Crystal	Space group	System	Theory	Remark	Result	experiment
TiNiGe	Pnma, No. 62	neutral titanium-on-germanium antisite defect (Ti(Ge)), 24-atom simulation cell, with respect to the elemental phases	DFT (LDA)	doubtful: it includes the strain energy of another functional's geometry	formation energy E_f 2.83 eV	-
ThGeTe	I4/mmm	(100) surface, 6.3 Å film	DFT-PBEsol	doubtful: the cells may differ in a second way, such as a distortion that only some of them made, so their differences needn't come from the stated change	specific surface energy 1.14 J m⁻²	-
TiIrO4	Cmmm, No. 65	-	PBEsol+U	-	calculated Eg 0.00 eV	-
Co3PdSi4	R3, No. 146	substitutional gallium impurity at the cobalt site (Ga(Co)), 1 out of 12	DFT-PBEsol	-	substitution energy 3.26 eV	-
spinel Si3N4	-	substitutional aluminum impurity at the silicon site (Al(Si)) (4-fold site), 1 out of 12	PBE+D3(BJ)	doubtful: it includes the strain energy of another functional's geometry	substitution energy 1.49 eV	-
NbMoS3Se	P3m1	Cl substituting for S (site 2 of 6), 16.7% Cl	optB88-vdW	-	N(E) within ~0.4 eV of EF 0.567 states/eV per atom	-
face-centered cubic Ag	-	(111) facet, 9.6 Å thin film	WC	doubtful: it includes the strain energy of another functional's geometry	specific surface energy 1.00 J m⁻²	Ag (Fm-3m): mean surface energy 1.12 J/m² (at the melting point)
RuCoNi2Si8	R-3m	-	DFT-r2SCAN	-	volume per atom 13.3 Å³ per atom	-
W2ReMoS7Se	Pm, No. 6	-	MACE-MPA-0 (machine-learned potential)	doubtful: it includes the strain energy of another functional's geometry	ΔHf -0.67 eV atom⁻¹	-
Ta2NiS5	Cmcm	sheet, 1 layer	rev-vdW-DF2	-	work function Φ 5.65 eV	-
Au4In3Sn	Pmm2, No. 25	substitutional silver impurity at the gold site (Ag(Au)) (next to 2 Au, 3 In and 4 Sn), x_Ag = 12.5%	revPBE	-	N(E) within ~0.4 eV of EF 0.328 states/eV per atom	-
W2MoS3Se3	Cm, No. 8	-	PBE+D3(BJ)	doubtful	effective mass of electrons 0.55 mₑ	-
anatase IrO2	-	(001) facet, 7.2 Å thin film	DFT-PBEsol	-	N(E) within ~0.2 eV of EF 0.818 states/eV per atom	-
TiSiN2O	Cc, No. 9	(010) facet, 8.7 Å thin film	MACE-MPA-0 (machine-learned potential)	-	specific surface energy 1.25 J m⁻²	-
BaNCSCl	P2_1/m, No. 11	substitutional arsenic impurity at the carbon site (As(C)), x_As = 25%	DFT-PBEsol	-	calculated width of the largest electronic gap close to EF 1.397 eV; calculated energy gap between occupied and unoccupied states 0.511 eV	-
TiNiSi2	Pmmn, No. 59	(100) facet, 7.7 Å thin film	PET-OMat-S (machine-learned potential)	-	specific surface energy 1.28 J m⁻²	-
ilmenite NaBiO3	R-3	(11-20) surface, 5.6 Å film	DFT-HSE06	-	calculated Eg 2.53 eV	bulk NaBiO3 (R-3): band gap 2.53 eV
TaW6	Fmmm	-	EAM (force field)	-	bulk elastic modulus 290 GPa	-
GeTiO4	Cmmm, No. 65	neutral vacant titanium site (Va(Ti)), 24-atom simulation cell, with respect to the elemental phases	DFT-PBEsol	-	formation energy E_f 14.90 eV	-
Ni3S4	I41/amd	Ga substituting for Ni (6-fold site), 1 in 12	DFT-PBEsol	-	N(E) within ~0.4 eV of EF 0.560 states/eV per atom	-
CdZnO2	P3m1, No. 156	-	DFT-PBE	doubtful: the gap is so narrow that the bands may be crossed or inverted	calculated min. direct gap 0.029 eV	-
Co3Ag	Pm-3m, No. 221	-	MACE-MPA-0 (machine-learned potential)	-	Voigt–Reuss–Hill shear modulus 73.41 GPa; modulus of elasticity (Hill average) 192.2 GPa; highest Γ-point phonon frequency of the simulation cell 222.2 cm^-1; Voigt-Reuss-Hill Poisson ratio ν_VRH 0.309; longitudinal wave velocity of the polycrystalline aggregate 5.325 km/s; S-wave velocity of the polycrystalline material 2.801 km/s	-
AlCl3	C2/m, No. 12	-	vdW-DF-cx	-	calculated min. direct gap 5.014 eV	-
SnSe2	P6222	(10-11) surface, 10.1 Å film	DFT-HSE06	doubtful: the cells may differ in a second way, such as a distortion that only some of them made, so their differences needn't come from the stated change	IP 6.48 eV	-